According to r2SCAN meta-GGA, indium monophosphide in F-43m, cubic (under hydrostatic tension) has a length of the most stretched In–P bond at 0% mean linear strain of 2.558 Å, a length of the most stretched In–P bond at 0.8% mean linear strain of 2.578 Å, a length of the most stretched In–P bond at 2% mean linear strain of 2.609 Å, a length of the most stretched In–P bond at 4% mean linear strain of 2.660 Å, a length of the most stretched In–P bond at 6% mean linear strain of 2.711 Å and a length of the most stretched In–P bond at 8% mean linear strain of 2.762 Å.